Computed values

RPBE predicts that cubic SiC (F-43m) (isotropic in-plane tensile strain, (111) orientation, out-of-plane lattice spacing optimized) (remark: not checked against measurements) has an ideal biaxial strength (first maximum of the true stress) of 42.3 GPa and a biaxial engineering strain at peak stress of 20 %.